With DFT-PBEsol, we obtain for Cu2CdGeS3Se in Cm a formation energy of -0.41 eV/atom.

Calculations on chromium substituting for platinum in PtBr2I2 in C2/m (site fraction 1/5) with r2SCAN+rVV10 (remark: doubtful: the moment doesn't fit the electron count, so bands are partly filled on this k-mesh) yield a total magnetic moment per cell of 2.58 μ_B and a maximum spin magnetic moment on a single atom of 2.964 μ_B.

Calculations on the Ti2TaSi2(100) surface in P4/mbm (slab thickness = 10.0 Å) with MS1 yield a near-Fermi-level density of states (DOS, window half-width ≈ 0.2 eV) of 0.798 states/eV per atom.

Calculations on lutetium substituting for lanthanum (site 4 of 4) in Ba3La4O9 in R3 (site fraction 1/8) with hybrid DFT (HSE06) yield a ΔE_sub of -0.86 eV.